At the r2SCAN level, a substitutional Si impurity at the C site in Ti3CN2 (P21/m, monoclinic) (1-in-4 replacement) shows a unit-cell parameter a of 4.339 Å, a lattice parameter b of 4.329 Å, a length of lattice vector c of 6.846 Å, a mean dopant–neighbour distance over the 6 closest atoms of 2.306 Å and a volume change per atom of 5.015 %.

At the HSE06 level, the (100) surface plane of Hg2ZnO3 (Cmc21, orthorhombic) (10.5 Å thick film) shows a CBM depth below vacuum of 4.47 eV.

According to HSE06, PdAuO2 (P63/mmc, hexagonal) has a DOS near EF (about ±0.4 eV) of 0.461 states/eV per atom.

According to HSE06+D3, Hf3Pt2Se10 (C2/m, monoclinic) has a computed E_gap of 1.12 eV.

At the PET-OMat-S (machine-learned potential) level, Ag2Sb2Se5S (Cm, monoclinic) shows a transverse sound velocity vt of the polycrystalline aggregate of 1.376 km/s and an elastic Debye temperature θD of 151.6 K.

At the r2SCAN level, the (001) surface plane of Ti2MoGe6 (C222, orthorhombic) (20.1 Å thick film) shows a mean nearest-neighbor separation of 2.609 Å, a film thickness t from the outermost nuclear positions of 18.09 Å and a separation of the closest pair of atoms of 2.569 Å.

At the HSE06 level, the (100) surface plane of SrReO3 (C2/m, monoclinic) (12.3 Å thick film) shows a CBM depth below vacuum of 2.12 eV.

At the r2SCAN level, a neutral Pd vacancy (site 2 of 4) in CaMg2Pd9 (P4/mmm) (24-atom cell) shows a mean outward NN displacement Δr around the defect of -0.034 Å and a maximum host-atom displacement Δr_max of 0.070 Å.

At the HSE06 level, MgCdTe2 (Pmc21, orthorhombic) shows a unit-cell parameter a of 4.614 Å, a lattice parameter b of 7.959 Å and a length of lattice vector c of 7.529 Å.

At the PBEsol level, a substitutional N impurity at the O site in η-carbide-type Ti4Ni2O (1-in-4 replacement) shows a DOS near EF (about ±0.4 eV) of 1.084 states/eV per atom, a net spin magnetisation per cell of 0.000 μ_B and a largest atomic spin magnetic moment of 0.000 μ_B.

At the r2SCAN+rVV10 level, a neutral B vacancy defect in alpha-MoB2 (P6/mmm, hexagonal) (supercell size: 24 atoms, chemical potential limit: Mo-rich) (remark: doubtful: it includes the strain energy of another functional's geometry) shows an E_form of -0.78 eV.

According to HSE06, a substitutional Se impurity at the S site (next to 1 Sb) in a sheet of SbS2 (1-in-20 replacement) (remark: doubtful: the cells may differ in a second way, such as a distortion that only some of them made, so their differences needn't come from the stated change) has a unit-cell parameter a of 3.986 Å, a lattice parameter b of 14.01 Å and a relative variation of the area per atom of 3.292 %.

According to HLE16, a substitutional Lu impurity at the Ba site in B8 BaO (1-in-18 replacement) (remark: doubtful) has a net spin magnetisation per cell of 0.248 μ_B and a largest atomic spin magnetic moment of 0.011 μ_B.

At the r2SCAN level, a neutral Te vacancy defect (next to 1 Cr and 3 Cu) in BaCuCrTe3 (P21/m, monoclinic) (24-atom supercell, referenced to the pure elements) shows an E_form of 2.71 eV.

According to r2SCAN, the (11-20) surface plane of TiPtGa (P63/mmc, hexagonal) (4.4 Å thick film) has a mean nearest-neighbor separation of 2.683 Å, a film thickness t from the outermost nuclear positions of 2.830 Å and a separation of the closest pair of atoms of 2.658 Å.

At the PBEsol level, a substitutional Li impurity at the Cu site (site 1 of 2) in AuCu3 (I4/mmm, tetragonal) (1-in-24 replacement) shows a substitution energy of -0.59 eV.

At the optB88-vdW level, CaHgO2 (P63/mmc, hexagonal) shows a computed largest eigenvalue gap in the neighborhood of the Fermi level of 2.409 eV and a computed HOMO-LUMO energy gap ΔEHL of 2.409 eV.

At the r2SCAN level, a neutral Ti vacancy defect in TiGeO4 (Pmc21, orthorhombic) (24-atom supercell, referenced to the pure elements) shows an E_form of 13.97 eV.

According to r2SCAN+rVV10, Rh2NiAl4 (R-3m) has a DOS near EF (about ±0.4 eV) of 0.303 states/eV per atom.

At the LDA level, Sb substituting for S (site 1 of 2) in HgZn5S4Te2 (R3) (1 in 8) (remark: doubtful: it includes the strain energy of another functional's geometry) shows a substitution energy of 2.40 eV.

At the PBEsol level, a (10-10)-cut slab of Zr3CoNi2Al3 (approximately 12 Å thick, indexed in the ordered unit cell, with Fe on the outermost Ni sites) shows a mean nearest-neighbor separation of 2.504 Å, a thickness between the outermost atoms of 10.26 Å and a separation between a replacement atom and the closest atom in the rest of the thin film of 2.488 Å.

According to PBEsol+DMFT, NiAlNO (P4/nmm) has a largest lasting magnetic moment of any d shell in the paramagnetic regime of 0.245 μ_B, an instantaneous d-shell moment (maximum over sites) of 1.202 μ_B and a mass enhancement m*/m of 1.465.

At the HSE06 level, the (100) surface plane of W3CrB4 (Imm2, orthorhombic) (7.7 Å thick film) shows a computed E_gap of 0.00 eV.

At the HSE06 level, a substitutional Be impurity at the Pd site in L12 VPd3 (1-in-24 replacement) shows a largest atomic spin magnetic moment of 2.046 μ_B.